First-principles data

rVV10 predicts that YFI₂ [P6₃/mmc] (-1.5% (112̄0) biaxial strain) (remark: without LO-TO splitting) has a highest zone-center phonon of 291 cm⁻¹.
r²SCAN predicts that BaSrCuO₂Se [I4/mmm] (+1% (001) biaxial strain) (remark: without LO-TO splitting) has a highest zone-center phonon of 444 cm⁻¹.
PET-OMat-S (machine-learned potential) gives BaCd₂S₃ [Immm] (remark: without LO-TO splitting) a highest zone-center phonon of 246 cm⁻¹.
HSE predicts that Mg₂NiPd [Fm3̄m] (keeping the Mg₂NiCu lattice) (remark: doubtful: the cells may be in different spin or electronic states, so their differences needn't come from the stated change; without LO-TO splitting) has a highest zone-center phonon of 309 cm⁻¹.
GGA-PBEsol gives BeZn₄Se₃Te₂ [Imm2] (remark: without LO-TO splitting) a highest zone-center phonon of 481 cm⁻¹.
rVV10 predicts that ZrSe₂Br₂ [C2/m] (-1.2% (001) biaxial strain) (remark: without LO-TO splitting) has a highest zone-center phonon of 297 cm⁻¹.
r²SCAN predicts that ZrSnO₄ [I4̄m2] (remark: without LO-TO splitting) has a highest zone-center phonon of 713 cm⁻¹.
PET-OMAD-S (machine-learned potential) predicts that Cd3SnSe4 [I-42m] (on the lattice of Cd3ZnSe4) (remark: without LO-TO splitting) has a highest zone-center phonon of 230 cm⁻¹.
r²SCAN predicts that double perovskite LiLa₂NbO₆ (strained +3% in shear between [001] and [010]) (remark: without LO-TO splitting) has a highest zone-center phonon of 717 cm⁻¹.
r²SCAN gives ordered Hf₀.₅Zr₀.₅V₅ [C2/m] (+1.6% (001) biaxial strain) (remark: without LO-TO splitting) a highest zone-center phonon of 275 cm⁻¹.
GGA-PBEsol predicts that Pb₂HfOS₃ [Immm] (remark: without LO-TO splitting) has a highest zone-center phonon of 510 cm⁻¹.
Stillinger-Weber (force field) predicts that Cd2Hg3SSe4 [R3m] (remark: without LO-TO splitting) has a highest zone-center phonon of 352 cm⁻¹.
HSE12s predicts that Heusler ScCu₂In (remark: without LO-TO splitting) has a highest zone-center phonon of 233 cm⁻¹.
SevenNet-0 (machine-learned potential) predicts that Ga4NAs3 [Amm2] (on the lattice of Al4NAs3) (remark: without LO-TO splitting) has a highest zone-center phonon of 370 cm⁻¹.
EAM (force field) gives Pd₂CoAu [P4/mmm] (remark: without LO-TO splitting) a highest zone-center phonon of 237 cm⁻¹.
r²SCAN predicts that TiPtSi [P6̄2m] (remark: without LO-TO splitting) has a highest zone-center phonon of 411 cm⁻¹.
Stillinger-Weber (force field) predicts that HgZn₃S₃Se [R3m] (remark: without LO-TO splitting) has a highest zone-center phonon of 445 cm⁻¹.
GGA-PBEsol gives ordered Sn₀.₄Si₀.₆ [Cm] (remark: without LO-TO splitting) a highest zone-center phonon of 466 cm⁻¹.
r²SCAN predicts that CdBe₂S₂Se [Imm2] (remark: without LO-TO splitting) has a highest zone-center phonon of 559 cm⁻¹.
PET-OMAD-S (machine-learned potential) predicts that V₅Mo₂ [I4/mmm] (under 10 GPa) (remark: without LO-TO splitting) has a highest zone-center phonon of 305 cm⁻¹.
HSEsol predicts that Ta₂Pb [I4/mmm] (remark: without LO-TO splitting) has a highest zone-center phonon of 169 cm⁻¹.
HSE predicts that LaThN₂I [P2₁/m] (remark: without LO-TO splitting) has a highest zone-center phonon of 616 cm⁻¹.
HSE predicts that TaV₃C₄ [Pm3̄m] (remark: without LO-TO splitting) has a highest zone-center phonon of 791 cm⁻¹.
GGA-PBEsol gives MgSiPSb [I2₁2₁2₁] (keeping the MgSiPAs lattice) (remark: without LO-TO splitting) a highest zone-center phonon of 508 cm⁻¹.